Calculated properties

ZnAlON in Pna21 / DFT (r2SCAN) / computed band gap 2.6 eV
MgHgZn2Se4 in I-42m / hybrid DFT (HSE06) / computed band gap 1.9 eV